Calculated properties

crystal  symmetry  system  functional  remark  result
amorphous HfO2 layer between (001)-oriented Ti3AlC electrodes  -  Hf atom (bonded to 1 N at 2.04 Å and 5 O at 2.06 to 2.39 Å; bonded to the added N; 2.8 Å into the amorphous HfO2 from the electrode's outer plane) at N on O's site (1.6 Å into the amorphous HfO2 from the electrode's outer plane) in a stack  LAK ΔSCF on r2SCAN geometries  atoms' shifts narrowly missed their lab check; one small model of the interface; the stack's own moments are left out; without the defect, a final state screened by an electron from the metal, up to 1 eV under the poorly screened one; the frozen core made Hf's shifts 21% too large in test molecules  core-level Hf 4f binding-energy shift (relative to the same atom without the defect) -0.44 eV
amorphous In-Ga-O with In:Ga = 1:2  -  O atom (bonded to 1 In and 2 Ga at 1.84 to 2.14 Å), defect-free, quenched sample 4  r2SCAN with semicore states  such values missed their lab check; a learned potential made the glass  quadrupole coupling C_Q of ¹⁷O 5.25 MHz
4H-silicon carbide  P6_3mc  complex formed by vanadium at the Si position and As at the Si position, 4H polytype, charge 0, spin 1, on the hexagonal site of Si and the quasi-cubic site of Si, about Cs symmetry  r2SCAN on HSE06 geometries  -  net spin on all the As atoms 0.02 electrons; net spin on all the C atoms 0.04 electrons; net spin on all the Si atoms 0.14 electrons; net spin on all the V atoms 1.80 electrons
a-In–Ga–Zn–O with cation ratio In:Ga:Zn = 2:1:1  -  O atom (bonded to 2 In, 1 Ga and 1 Zn; 2.79 Å from the defect) at an O vacancy with one H 3.7 Å away (charge -1; as H on metal; the missing O was bonded to 1 In, 1 Ga and 1 Zn; the metals nearest to the vacant site are In at 2.2 Å, In at 2.6 Å, Ga at 3.3 Å, Zn at 3.6 Å and Ga at 3.8 Å)  HSE06 on r2SCAN geometries  such values missed their lab check; a learned potential made the glass; it may ionize in a larger cell; metals trap two of the electrons, and in HSE06 such forms are almost never as stable as charge +1; includes a lasting rearrangement of the glass  quadrupole coupling C_Q of ¹⁷O -1.26 MHz
a-In–Ga–Zn–O with cation ratio In:Ga:Zn = 5:1:6  -  Zn atom (bonded to 4 O at 1.93 to 2.12 Å), defect-free, quenched sample 6  LAK on r2SCAN geometries  such values missed their lab check; a learned potential made the glass  quadrupole coupling C_Q of ⁶⁷Zn 23.4 MHz
OH-terminated amorphous SiO2 (4.1 OH nm⁻²)  -  band of the scissor of CH2 bonded to C and N (mixed with the antisymmetric deformation of CH3 bonded to C; antisymmetric deformation of CH3 bonded to N; one mode per cell) at the reacting site before the step (O)2Hf(NEtMe)2* + H2O → (O)2Hf(NEtMe)(OH)* + HNEtMe (earlier: Hf(NEtMe)4 binds at O-H and loses NEtMe as HNEtMe, then the grafted group loses NEtMe as HNEtMe to another O-H), 1.5 nm² cell  r2SCAN+rVV10  not checked against measurements; one small patch, and a learned potential made the glass  infrared intensity (per cell, field normal to the surface) 0.2 km/mol
thermal ALD of TiSi2 on Si/Ti-terminated C54-TiSi2(131) (axes a < b < c) from Ti(CH3)Cl3, then SiCl4, then H2  -  doses: 10 Pa for 2 s then 100 Pa for 10 s then 100 Pa for 10 s, with 5 s purges  a mean-field microkinetic model on optB88-vdW//rev-vdW-DF2 (worse than guessing on published processes)  this model missed its lab check; growth from the precursor alone may be false; the model has no sink for the precursor's carbon, so any that stays limits growth; saturation is unsure, as dense layers rebuild the surface; no growth of TiSi2, with solid C favoured; that may be false, as this functional puts deposition too far uphill  net Si growth per cycle (100 °C) 0.00 atoms/nm²; net Ti growth per cycle (100 °C) 0.00 atoms/nm²
Ta(CH3O)5* dissociation into Ta(CH3O)4* + CH3O* on the nitrogen-terminated (10-11) surface of ε-TaN  -  -  RPBE//rev-vdW-DF2  -  activation barrier from the adsorbed reactant 0.23 eV; energy of the transition state relative to the gas-phase reactant -1.83 eV